Crystal; Symmetry; System; Theory; Ionization potential [eV]
rock salt lead(II) selenide(210) surface; Fm-3m, no. 225; PbSe termination above PbSe, from the bulk band edges; r2SCAN+rVV10; 4.51